Simulation summary

* YCrRh6 (space group P4/mmm): PET-OMat-S (machine-learned potential) (remark: without LO-TO splitting) maximum zone-center phonon frequency (no LO-TO splitting) 226 cm^-1
* Hf3Ta5N8 (space group Amm2, orthorhombic): MACE-MPA-0 (machine-learned potential) (remark: without LO-TO splitting) maximum zone-center phonon frequency (no LO-TO splitting) 634 cm^-1